DFT results

Calculations on C on O's site next to Ge on Zr's site in monoclinic ZrO2 [P21/c] (charge +2, at a 3-fold site of O, C1 symmetry) with DFT (r2SCAN) yield a mean distance from C to 2 O neighbours (for the defect's C) of 1.281 Å and a net spin moment of 0 μB.
With DFT (r2SCAN), we obtain for the C–Sc complex (CO–ScHf) in ferroelectric orthorhombic hafnium oxide (net charge +2, oxygen site of coordination number 3, defect symmetry C1) a mean distance from C to 2 O neighbours (for the defect's C) of 1.405 Å and a net spin moment of 1 μB.